First-principles data

## intermetallic PuRu [Pm-3m]
LDA results
density of electronic states g(E) within roughly 0.2 eV on either side of the Fermi level: 2.591 states/eV per atom
average electron speed at the Fermi level: 1.836 10⁵ m/s
spin polarisation in the vicinity of the Fermi level: 78.47 %
largest local spin magnetic moment μ<sub>spin</sub>: 4.396 μB

## MgZr3N [Cmcm]
r²SCAN results
density of electronic states g(E) within roughly 0.4 eV on either side of the Fermi level: 0.604 states/eV per atom

## Ge1 In1 Te3 [P-31m], two-dimensional (2D) nanosheet, 2 layers
HSE06+D3(BJ) results
computed min. direct gap: 1.395 eV

## Y2ZnO4 [C2/m], Ga substituting for Zn, 1 in 4
DD-RSH-CAM results
computed maximum gap around the Fermi energy: 2.713 eV
computed HOMO-LUMO gap: 2.139 eV
net μ<sub>spin</sub> per cell: 1 μB
largest local spin magnetic moment μ<sub>spin</sub>: 0.076 μB

## Mg1 O5 Si2 (001) surface [Cmcm], 14.4 Å film
r²SCAN results
ionization potential: 7.60 eV

## CdZn4S2Te3 [Cm], (010) surface, 8.3 Å film
optPBE-vdW results
CBM depth below vacuum: 3.91 eV

## intermetallic Pt<sub>2</sub>AuZn<sub>7</sub> [P3m1]
optB88-vdW results
density of electronic states g(E) within roughly 0.4 eV on either side of the Fermi level: 0.303 states/eV per atom

## Ga3Al5N7As [Cm], Mg substituting for Ga (site 1 of 3), 1 in 6
r²SCAN results
unit-cell parameter a: 21.89 angstrom
b: 3.187 angstrom
unit-cell parameter c: 5.656 angstrom
mean dopant-site bond length (CN = 4): 2.109 angstrom
ΔV<sub>atom</sub>/V<sub>atom</sub>: -0.134 %

## Al3 As2 P1 [C2]
PBEsol results
v<sub>L</sub> (polycrystal): 6.341 km/s
shear sound speed (polycrystalline): 3.553 km/s
Θ<sub>D</sub> (elastic): 420.1 K

## C1 O1 Zr4 [Pnc2], Va<sub>Zr</sub><sup>0</sup> (next to 1 C and 2 O), 24-atom cell, from the pure elements
AM05 results
remark: doubtful: it includes the strain energy of another functional's geometry
defect formation enthalpy ΔH<sub>f</sub>: 3.52 eV

## InSb2Se, neutral In vacancy in a sheet, 36-atom cell, from the pure elements
PBEsol results
defect formation enthalpy ΔH<sub>f</sub>: 1.44 eV

## BaBiSb [C2/c]
PBEsol results
V/N: 33.4 Å3/atom

## P1 Sc2 Te2 [R-3m], two-dimensional (2D) nanosheet, 2 layers
vdW-DF-C09 results
density of electronic states g(E) within roughly 0.2 eV on either side of the Fermi level: 0.510 states/eV per atom

## intermetallic CeMnNi<sub>4</sub> [F-43m], Ba<sub>Ce</sub>, 1 in 4
PBEsol results
substitution energy: 2.96 eV

## silver copper indium selenide (AgCuIn<sub>2</sub>Se<sub>4</sub>) [I-42m], (100) facet, 11.8 Å film
PBEsol results
surface energy per unit area: 0.79 J/m^2

## CdHg3ZnTe5 [R3m], (11-20) surface, 9.1 Å film
HSE06 results
CBM depth below vacuum: 3.87 eV

## Cd4 S1 Se1 Te3 Zn1 [Cm]
HSE06 results
mass density: 5.501 g/cm^3
average nearest-neighbour interatomic distance: 2.636 angstrom
unit-cell parameter a: 23.23 angstrom
b: 4.396 angstrom
unit-cell parameter c: 6.184 angstrom
lattice angle β of the conventional cell: 105.3 °

## intermetallic MoPt<sub>2</sub> (110) surface [Immm], 9.0 Å film
PBEsol results
surface energy per unit area: 2.30 J/m^2

## Sr6AlSb2 [P-62m], (10-10) surface, 7.5 Å film
r²SCAN results
remark: doubtful: it includes the strain energy of another functional's geometry
surface energy per unit area: 0.43 J/m^2

## KInP [C2/m], neutral In vacancy, 36-atom cell
DSH results
computed maximum gap around the Fermi energy: 0.486 eV
largest local spin magnetic moment μ<sub>spin</sub>: 0.179 μB

## fluorite-type CoSi2 [Fm-3m], Re substituting for Si, 1 in 16
SCAN+rVV10 results
remark: doubtful: it includes the strain energy of another functional's geometry
substitution energy: 0.60 eV

## C2 Ge1 Si5 Sn2 [Cm]
PBEsol results
V/N: 17.8 Å3/atom

## Ag2Cr3TaS8 [P2/m]
r2SCAN+rVV10 results
remark: not the ground state
computed maximum gap around the Fermi energy: 0.599 eV
computed HOMO-LUMO gap: 0.599 eV

## copper mercury oxide (CuHgO<sub>2</sub>) [C2/m]
HSE06 results
remark: doubtful
computed band gap: 1.60 eV

## magnesium orthosilicate [P-3m1], Ni<sub>Mg</sub> (site 2 of 2), 1 in 12
r2SCAN+rVV10 results
net μ<sub>spin</sub> per cell: 2 μB
largest local spin magnetic moment μ<sub>spin</sub>: 1.666 μB

## hafnium tantalum aluminum carbide (HfTa<sub>2</sub>AlC<sub>2</sub>) [P6<sub>3</sub>/mmc], Ge<sub>C</sub>, 1 in 16
HSE06 results
substitution energy: 4.52 eV

## YCr2O6 [P-31m], (10-11) surface, 12.7 Å film
HSE12s results
net magnetization: 0.33 μ_B/atom

## cesium sodium platinum arsenide (CsNaPtAs<sub>2</sub>) [Cmcm]
HSE06 results
unit-cell parameter a: 6.935 angstrom
b: 12.71 angstrom
unit-cell parameter c: 6.336 angstrom
mass density: 5.954 g/cm^3
average nearest-neighbour interatomic distance: 2.784 angstrom
shortest interatomic distance: 2.411 angstrom

## intermetallic SrZn<sub>2</sub>Al<sub>5</sub> [Immm]
optB88-vdW results
remark: doubtful
density of electronic states g(E) within roughly 0.4 eV on either side of the Fermi level: 0.286 states/eV per atom

## CaNi2Cu4 [I4/mmm], (101) surface, 11.3 Å film
r²SCAN results
density of electronic states g(E) within roughly 0.2 eV on either side of the Fermi level: 0.508 states/eV per atom

## intermetallic Pd<sub>8</sub>In<sub>2</sub>Bi [Cmmm], Sn<sub>In</sub>, 1 in 6
BEEF-vdW results
remark: doubtful: it includes the strain energy of another functional's geometry
substitution energy: -0.19 eV

## chalcopyrite copper gallium telluride, Mn<sub>Ga</sub>, 1 in 10
LDA results
remark: doubtful: it includes the strain energy of another functional's geometry
substitution energy: 1.81 eV